Calculated properties

- wurtzite GaN with In on 8.33% of the cation sites, (0001) film at -2% biaxial strain, one quasi-random Ga44In4N48 cell, single domain: r2SCAN+rVV10 (remark: this method missed its lab check) substrate-clamped piezoelectric constant d33,f in the out-of-plane direction 1.47 pm/V
- Pca2_1 Hf0.5Zr0.5O2:Al with 6.25% Al on the cation sublattice and 1.56% compensating plus 3.12% uncompensated V_O on the O sublattice, stress-free, one quasi-random Hf15Zr15Al2O61 cell, single domain, axis 1 the long one and 3 along the polarization as counted from fluorite: HSE06 (remark: not checked against measurements) d33,f piezo coefficient of a clamped thin film (c-axis direction) -3.81 pm/V
- gadolinium-doped wurtzite AlN (33.3% of cation sites), (0001) film at +3% biaxial strain, one quasi-random Al32Gd16N48 cell, single domain: r²SCAN (remark: the same calculation in r2SCAN+rVV10 missed its lab check) substrate-clamped piezoelectric constant d33,f in the out-of-plane direction 10.66 pm/V
- lanthanum-doped wurtzite AlN (8.33% of cation sites), (0001) film at +1% biaxial strain, one quasi-random Al44La4N48 cell, single domain: LDA (remark: the same calculation in r2SCAN+rVV10 missed its lab check) substrate-clamped piezoelectric constant d33,f in the out-of-plane direction 6.25 pm/V
- Gd-substituted polar orthorhombic ZrO2 with Gd on 6.25% of cation sites and 1.56% of the O sites vacant to compensate it, (111) film at +1% biaxial strain, one quasi-random Zr30Gd2O63 cell, single domain, axis 1 the long one and 3 along the polarization as counted from fluorite: LDA (remark: not checked against measurements) substrate-clamped piezoelectric constant d33,f in the out-of-plane direction 2.51 pm/V
- wurtzite AlN with Y on 33.3% of the cation sites, (0001) film at +2% biaxial strain, one quasi-random Al32Y16N48 cell, single domain: r²SCAN (remark: the same calculation in r2SCAN+rVV10 missed its lab check) substrate-clamped piezoelectric constant d33,f in the out-of-plane direction 11.19 pm/V
- Sr-substituted polar orthorhombic Hf0.5Zr0.5O2 with Sr on 3.12% of cation sites and 1.56% of the O sites vacant to compensate it, (111) film at -2% biaxial strain, one quasi-random Zr16Hf15SrO63 cell, single domain, axis 1 the long one and 3 along the polarization as counted from fluorite: PBEsol (remark: not checked against measurements) substrate-clamped piezoelectric constant d33,f in the out-of-plane direction -4.17 pm/V
- Ga-substituted polar orthorhombic ZrO2 with Ga on 6.25% of cation sites and 1.56% of the O sites vacant to compensate it, (111) film at +1% biaxial strain, one quasi-random Zr30Ga2O63 cell, single domain, axis 1 the long one and 3 along the polarization as counted from fluorite: r²SCAN (remark: not checked against measurements) substrate-clamped piezoelectric constant d33,f in the out-of-plane direction -1.38 pm/V
- wurtzite Al0.75Sc0.25N with Ga on 16.7% of the cation sites, (0001) film at 0% biaxial strain, one quasi-random Al28Sc12Ga8N48 cell, single domain: r²SCAN (remark: the same calculation in r2SCAN+rVV10 missed its lab check) substrate-clamped piezoelectric constant d33,f in the out-of-plane direction 7.44 pm/V
- scandium-doped wurtzite GaN (41.7% of cation sites), (0001) film at 0% biaxial strain, one quasi-random Ga28Sc20N48 cell, single domain: r²SCAN (remark: the same calculation in r2SCAN+rVV10 missed its lab check) substrate-clamped piezoelectric constant d33,f in the out-of-plane direction 9.08 pm/V
- polar orthorhombic (Pca21) Hf0.5Zr0.5O2, (111) film at +1% biaxial strain, one quasi-random Hf16Zr16O64 cell, single domain, axis 1 the long one and 3 along the polarization as counted from fluorite: LDA (remark: not checked against measurements) substrate-clamped piezoelectric constant d33,f in the out-of-plane direction -1.33 pm/V
- o-ZrO2 (Pca2₁, polar), (011) film at -3% biaxial strain, single domain, axis 1 the long one and 3 along the polarization as counted from fluorite: LDA (remark: not checked against measurements) substrate-clamped piezoelectric constant d33,f in the out-of-plane direction -2.05 pm/V
- Lu-substituted polar orthorhombic ZrO2 with Lu on 6.25% of cation sites and 1.56% of the O sites vacant to compensate it, (111) film at -2% biaxial strain, one quasi-random Zr30Lu2O63 cell, single domain, axis 1 the long one and 3 along the polarization as counted from fluorite: PBEsol (remark: not checked against measurements) substrate-clamped piezoelectric constant d33,f in the out-of-plane direction -3.25 pm/V
- polar orthorhombic (Pca21) ZrO2 with Mg on 3.12% of the cation sites and compensating vacancies on 1.56% of the O sites, (111) film at -3% biaxial strain, one quasi-random Zr31MgO63 cell, single domain, axis 1 the long one and 3 along the polarization as counted from fluorite: r2SCAN+rVV10 (remark: not checked against measurements) substrate-clamped piezoelectric constant d33,f in the out-of-plane direction -5.15 pm/V
- Mg and Hf co-doped wurtzite GaN (8.33% and 8.33% of cation sites, respectively), (0001) film at +2% biaxial strain, one quasi-random Ga40Mg4Hf4N48 cell, single domain: LDA (remark: the same calculation in r2SCAN+rVV10 missed its lab check) substrate-clamped piezoelectric constant d33,f in the out-of-plane direction 5.68 pm/V
- polar orthorhombic (Pca21) ZrO2 with Ce on 12.5% of the cation sites, (001) film at -2% biaxial strain, one quasi-random Zr28Ce4O64 cell, single domain, axis 1 the long one and 3 along the polarization as counted from fluorite: r2SCAN+rVV10 (remark: not checked against measurements) substrate-clamped piezoelectric constant d33,f in the out-of-plane direction -2.70 pm/V
- Y-substituted polar orthorhombic ZrO2 with Y on 6.25% of cation sites and 1.56% of the O sites vacant to compensate it, (111) film at -1% biaxial strain, one quasi-random Zr30Y2O63 cell, single domain, axis 1 the long one and 3 along the polarization as counted from fluorite: r²SCAN (remark: not checked against measurements) substrate-clamped piezoelectric constant d33,f in the out-of-plane direction -2.83 pm/V
- La-substituted polar orthorhombic Hf0.5Zr0.5O2 with La on 12.5% of cation sites and 3.12% of the O sites vacant to compensate it, (111) film at 0% biaxial strain, one quasi-random Hf14Zr14La4O62 cell, single domain, axis 1 the long one and 3 along the polarization as counted from fluorite: r²SCAN (remark: not checked against measurements; functionals disagree widely) substrate-clamped piezoelectric constant d33,f in the out-of-plane direction -2.88 pm/V
- Ca and Ta co-doped wurtzite AlN (33.3% and 16.7% of cation sites, respectively), stress-free, one quasi-random Al24Ca16Ta8N48 cell, single domain: LDA (remark: the same calculation in r2SCAN+rVV10 missed its lab check; functionals disagree widely) d33,f piezo coefficient of a clamped thin film (c-axis direction) 30.08 pm/V
- polar orthorhombic (Pca21) HfO2 with Ca on 3.12% of the cation sites and compensating vacancies on 1.56% of the O sites, (111) film at 0% biaxial strain, one quasi-random Hf31CaO63 cell, single domain, axis 1 the long one and 3 along the polarization as counted from fluorite: PBEsol (remark: not checked against measurements) substrate-clamped piezoelectric constant d33,f in the out-of-plane direction -1.83 pm/V
- wurtzite polymorph of AlN, (0001) film at 0% biaxial strain, single domain: LDA (remark: not checked against measurements) substrate-clamped piezoelectric constant d33,f in the out-of-plane direction 4.44 pm/V
- polar orthorhombic (Pca21) HfO2 with Si on 6.25% of the cation sites, with the dopants filling adjacent cation planes in turn, normal to the polar phase's b axis, stress-free, Hf30Si2O64 cell, single domain, axis 1 the long one and 3 along the polarization as counted from fluorite: HSE06 (remark: not checked against measurements; the polar phase is strongly distorted; linear only in small strains) d33,f piezo coefficient of a clamped thin film (c-axis direction) -3.19 pm/V
- polar orthorhombic (Pca21) Hf0.5Zr0.5O2 with La on 6.25% of the cation sites and Ta on 6.25% of the cation sites, (001) film at 0% biaxial strain, one quasi-random Hf14Zr14La2Ta2O64 cell, single domain, axis 1 the long one and 3 along the polarization as counted from fluorite: LDA (remark: not checked against measurements) substrate-clamped piezoelectric constant d33,f in the out-of-plane direction -4.91 pm/V
- polar orthorhombic (Pca21) ZrO2 with Ba on 6.25% of the cation sites and compensating vacancies on 3.12% of the O sites, (001) film at -2% biaxial strain, one quasi-random Zr30Ba2O62 cell, single domain, axis 1 the long one and 3 along the polarization as counted from fluorite: PBEsol (remark: not checked against measurements; functionals disagree widely) substrate-clamped piezoelectric constant d33,f in the out-of-plane direction -3.37 pm/V